Li(NH3)BH4 [P2_12_12_1]
functional: r2SCAN+rVV10
magnetization M: 0.00 Bohr magnetons per atom

CeCu2Si2 [I4/mmm]
functional: r2SCAN meta-GGA
density ρ: 6.55 g/cm^3
signed distance to the hull of all other phases (positive above): -73 meV/atom
energy of cohesion: 4.83 eV/atom
N(EF): 0.42 per eV per atom

Li5NiO4 [Aea2]
functional: r2SCAN+U
density ρ: 2.79 g/cm^3
signed distance to the hull of all other phases (positive above): 56 meV/atom

LiCaMgSiN3 [C2/m]
functional: r2SCAN meta-GGA
volume per atom: 11.6 Å³ per atom

Rb3SeF [Pm-3m]
functional: r2SCAN+rVV10
volume per atom: 30.2 Å³ per atom

(100)-oriented SiSe surface [Fm-3m]
functional: r2SCAN+rVV10
valence band maximum below the vacuum level: 3.80 eV

MgTiNi [P4/nmm]
functional: r2SCAN meta-GGA
volume per atom: 15.7 Å³ per atom

Ba3In2O5F2 [I4/mmm]
functional: r2SCAN meta-GGA
volume per atom: 16.7 Å³ per atom

Rh2Pb3 [R-3c]
functional: r2SCAN meta-GGA
calculated bandgap: 0.00 eV

Bi2NiO6 [P42/mnm]
functional: PBEsol+DMFT at 600 K
magnetic-ion share of the DOS at whichever edge of that gap has the smaller share: 0.00 %

MnNbF6 [Fm-3m]
functional: r2SCAN+DMFT at 600 K, paramagnetic
largest DMFT instantaneous local moment m_inst along the spin quantisation axis: 4.93 μ_B
largest long-time local moment (z component, paramagnetic DMFT): 4.92 μ_B
Eg (DMFT, paramagnetic): 1.21 eV

Fe2IrGa [F-43m]
functional: r2SCAN meta-GGA
bulk modulus K: 198 GPa

LaAu [Pm-3m]
functional: r2SCAN meta-GGA
bulk modulus K: 72 GPa

Cu2NiTeO6 [I2_12_12_1]
functional: r2SCAN+U+rVV10
volume per atom: 10.8 Å³ per atom

CaVSiO5 [P21/c]
functional: r2SCAN+U
bulk modulus K: 130 GPa

HfTaRe [P4/nmm]
functional: r2SCAN meta-GGA
heat of formation: -0.32 eV/atom

Ni6AlSi [P4/mmm]
functional: r2SCAN meta-GGA
volume per atom: 10.7 Å³ per atom

AgMgGaSe3 [Cc]
functional: HSE06 hybrid DFT
calculated Eg^dir: 2.14 eV

ZnMo2O4 [Fd-3m], start: HSE06
functional: spin-polarised G₀W₀@HSE06 (with PBEsol+U's spin-orbit coupling added)
SOC-corrected G₀W₀ bandgap (HSE06 starting point): 2.78 eV
splitting between majority- and minority-spin CBMs (HSE06-based G0W0, SOC included): 0.00 eV
separation between the CBM and the lowest empty d state in spin-orbit-corrected one-shot GW starting from HSE06: 0.02 eV

Fe3Co4Ge [P4/mmm]
functional: r2SCAN meta-GGA
density ρ: 8.56 g/cm^3
signed distance to the hull of all other phases (positive above): 6 meV/atom
energy of cohesion: 4.80 eV/atom
N(EF): 0.24 per eV per atom

Ni5Pt2 [P4/mmm]
functional: r2SCAN meta-GGA
largest atomic magnetic moment: 0.92 μ_B
volume magnetization μ0M: 0.67 T
abs(P(EF)): 75 %
ferromagnetic stabilization energy relative to the lowest competing magnetic order: 22 meV per magnetic atom

CaTb3Mn4O12 [Pm]
functional: r2SCAN meta-GGA
volume per atom: 11.0 Å³ per atom

Lu3AlO6 [R-3]
functional: DFT (PBEsol)
bulk modulus K: 172 GPa

GaSiO3 [P-31m]
functional: AFQMC on the volume (with the RPA's size correction and r2SCAN's curve)
bulk modulus K calculated with AFQMC: 156.6 GPa
AFQMC equilibrium volume: 11.42 Å³ per atom